Calculated properties

amorphous InGaZnO4 of low density (5.53 g/cm³), Ga atom (bonded to 4 O; 2.93 Å from the defect) at interstitial H (charge -1; as a hydroxyl; nearest metals Zn at 2.3 Å, In at 2.6 Å, Zn at 2.9 Å, In at 2.9 Å and Ga at 2.9 Å) by r2SCAN (remark: not checked against measurements; a learned potential made the glass; metals trap two of the electrons, and in HSE06 such forms are almost never as stable as charge +1; without the cell's charged background, about 0.2 eV higher per unit of positive charge; with the core hole its sign may differ) → initial-state Ga 1s core-level shift (CLS) from the mean Ga binding energy in the defect-free film 0.18 eV, Ga 1s binding energy shift without final-state effects, relative to the same atom in the absence of the defect -0.07 eV